Simulation summary

| Crystal | Space group | Case | Functional | Remark | Calculated band gap [eV] | expt. |
|---|---|---|---|---|---|---|
| MgHgZn6S4Se4 | Fmm2 | - | HSE06 | - | 2.26 | - |
| cadmium hexafluorozirconate | Fm-3m | (001) facet, film thickness 8.4 Å | HSE06 | - | 7.74 | - |
| Li2TlCl3 | - | film, in (010) orientation,, film thickness ~8 Å, plane indexed on the ordered lattice, Rb replacing the outermost Tl atoms | HISS+SOC | - | 5.36 | - |
| Sb4Se3Te3 | Cm | two-dimensional (2D) nanosheet, thickness 1 layer | r2SCAN+rVV10 | - | 0.78 | bulk Sb2Se1.5Te1.5 (alloy): optical gap 0.09 eV (optical properties) |
| InNO2 | P3121 | - | HSE06 | - | 1.85 | - |
| SrGeN2 | P21/c | (001) facet, film thickness 10.5 Å | PBEsol | - | 1.49 | - |
| MgSc4Al5 | P4/mmm | (110) facet, film thickness 6.7 Å | PBEsol | - | 0.00 | - |
| Pt7Au2 | P-31m | (10-10) surface, 8.4 Å film | WC | - | 0.00 | - |
| V2FeS4 | C2/m | - | HSE06 | - | 0.00 | - |
| La5P4S | I4/mmm | - | r²SCAN | - | 0.00 | - |
| ScCoCuIn | F-43m | (110) facet, film thickness 6.6 Å | N12 | - | 0.00 | - |
| Pb3SSe2 | P21/m | (010) facet, film thickness 6.4 Å | r²SCAN | - | 0.84 | - |
| NbIr2Cu | I4/mmm | - | HSE06 | - | 0.00 | - |
| Ruddlesden–Popper potassium tetrafluoronickelate | - | (001) facet, film thickness 19.4 Å | sX-LDA | not the ground state | 7.20 | - |
| Si2GeO6 | C2 | - | HSEsol | - | 6.71 | - |
| LaY5Sb6 | C2/m | - | r²SCAN | - | 0.00 | - |
| PtAg2 | P-3m1 | (10-11) facet, film thickness 11.4 Å | HSE06 | - | 0.00 | - |
| ZrVSnSe6 | Cm | two-dimensional (2D) nanosheet, thickness of 2 layers | rVV10 | - | 0.00 | - |
| YRu2Ge2 | I4/mmm | (100) surface, 6.3 Å film | HSE06 | - | 0.00 | - |
| NbW3Mo | Fmm2 | (010) facet, film thickness 9.0 Å | r²SCAN | - | 0.00 | - |
| TiV | P4/nmm | - | HISS | - | 0.00 | - |
| SnAsSe3 | P63mc | sheet, 3 layers | LDA | - | 0.00 | - |
| Sc3Au2Al4 | C2/m | - | HISS+SOC | - | 0.00 | - |
| Au7Ag5 | C2/m | (010) facet, film thickness 4.3 Å | HSE06 | - | 0.00 | - |
| Nb2Rh3Zn | P4/mmm | (110) facet, film thickness 8.1 Å | HSE06 | - | 0.00 | - |
| Mg4Sn3 | Immm | (110) facet, film thickness 7.9 Å | vdW-DF2 | - | 0.00 | - |
| Au2Bi3 | P63/mmc | (0001) facet, film thickness 13.3 Å | r²SCAN | - | 0.00 | - |
| MgRu2Al3 | P4/mmm | (101) facet, film thickness 11.7 Å | rev-vdW-DF2 | - | 0.00 | - |
| InAlPSb | Cc | - | HISS+SOC | - | 1.90 | - |
| Sc3Cu2AgSe6 | P-31m | - | r2SCANh | - | 1.14 | - |
| Y3Cu2Zn4 | C2/m | (001) facet, film thickness 7.6 Å | WC | - | 0.00 | - |
| Mg5La2Y | I4/mmm | (110) facet, film thickness 5.2 Å | HSE06 | - | 0.00 | - |